First-principles data

ZnNi$_2$Co$_2$O$_8$ in Imm2, element: Li by the filling of voids (a learned potential's choice of filling) -> number of Li atoms inserted per formula unit 1
V2B2As in P-6m2 by DFT-PBE -> ΔE$_f$ -0.67 eV per atom
Sr$_4$Ni$_{11}$O$_{25}$ in P-1 by r²SCAN+rVV10 -> ΔE$_f$ -1.45 eV per atom
ordered In$_{0.5}$Al$_{0.5}$Se in P-6m2 by DFT-r2SCAN -> net magnetic moment μ 0.00 μ_B/atom
Rb$_2$MnF$_6$ in P-3m1 by DFT-PBE -> ΔE$_f$ -2.70 eV per atom
CsCrI$_3$ in Pbcn by r²SCAN+rVV10 -> site magnetic moment (max.) 3.68 Bohr magnetons, saturation magnetisation μ_0M_s 0.00 T [expt.: ordered moment 3.16 μB (β, for Cr, 1.2 K, neutron diffraction)]
K$_2$SrP$_4$O$_{12}$ in I-4 by DFT-HSE06 -> computed smallest valence-to-conduction band separation at the same k-point 7.70 eV
B2 CoAl by a calculation of the electrons' pair interaction (RPA screening on LDA's bands, with Morel-Anderson retardation) -> Morel–Anderson pseudopotential for 25 meV phonons 0.09
Pb$_5$Mn$_2$O$_9$ in Cm by r²SCAN+U -> mean atomic volume 15.8 Å³ per atom
tetragonal La₆PdI₁₀ in I4/mmm by r²SCAN+rVV10 -> mean atomic volume 34.7 Å³ per atom
AgCuGeTe3 in Cc by HISS -> computed electronic band gap at the HISS level 0.43 eV, computed difference between the lowest direct and fundamental band gaps (E$_{dir}$ − E$_g$) in HISS 0.00 eV
half-Heusler MgPtSb in F-43m by DFT-r2SCAN -> G 38.2 GPa, E-modulus 102 GPa
LuOCl in P4/nmm by DFT-r2SCAN -> computed smallest valence-to-conduction band separation at the same k-point 5.30 eV
NiMnO$_2$(OH)$_2$ in P2$_1$ by r²SCAN+U -> computed bandgap 1.22 eV
RuV$_2$O$_6$ in P4$_2$/mnm by r²SCAN+U -> ΔE$_f$ -2.05 eV per atom
NbGaSb in P4/nmm by DFT-r2SCAN -> G 84 GPa, E-modulus 207 GPa